Calculated properties

single antimony atom on the (100) face of aluminum / RPBE (remark: the same calculation in r2SCAN+rVV10 missed its lab check on barriers) / surface migration energy by the hopping mechanism, easiest direction 0.643 eV
amorphous ternary oxide containing gallium and zinc in a mole ratio of 1 to 2, O atom (bonded to 1 Ga and 2 Zn; 2.56 Å from the defect) at an O vacancy holding one H (charge +1; as H on metal; the missing O was bonded to 1 Ga and 3 Zn; nearest metals Ga at 1.7 Å, Zn at 2.2 Å, Zn at 2.3 Å, Zn at 2.6 Å and Zn at 3.4 Å) / r2SCAN meta-GGA (remark: not checked against measurements; a learned potential made the glass; without the cell's charged background, about 0.2 eV higher per unit of positive charge; with the core hole its sign may differ) / initial-state O 1s core-level binding energy shift relative to the O average in the defect-free film 0.01 eV / initial-state O 1s core-level binding energy shift relative to the same atom in the defect-free structure 0.12 eV
Mo [Im-3m], F-F pair (F off-centre on a vacant Mo site), 108-site supercell / RPBE on rescaled r2SCAN geometries (remark: not checked against measurements; may include binding to the vacancy beside F; the two sharing one site, which wasn't tried, may be lower; the interaction reaches far, so further shells and periodic images may matter; only an order of magnitude, with no vibrational entropy) / log₁₀ K_eq for the pairing reaction X + Y ⇌ XY at 100 °C (dilute limit, concentrations normalized per host atom) 26.1 / log₁₀ K_eq for the pairing reaction X + Y ⇌ XY at 400 °C (dilute limit, concentrations normalized per host atom) 14.2
monoclinic HfO2(-111) with a hydroxylated surface of 2.3 μ1-OH and 2.3 bridging OH per nm², in which 3.1 OH per nm² were replaced by F, recoil ejection of HfF2 from the surface, 17.37 eV recoil along the outward surface normal applied to HfF2 as a unit, bridging ligands included, 5 Hf-O and 1 F-Hf surface bonds, Hf 1.85 Å beneath the topmost atom, 1.31 nm² supercell, T = 0 K, single MD trajectory, fragment taken as the kicked atoms with any ligands carried along, less any that detached / r2SCAN molecular dynamics (remark: may be off, as the trajectory didn't conserve energy well) / force pulling the departing fragment back at t = 155.8 fs 2.50 eV/Å / force pulling the departing fragment back at t = 205.3 fs 0.78 eV/Å / force pulling the departing fragment back at t = 263.8 fs 0.74 eV/Å